Calculated properties

formula; symmetry; method; mean atomic volume [Å3/atom]
HfZrMoAu; P4mm; HSE; 19.0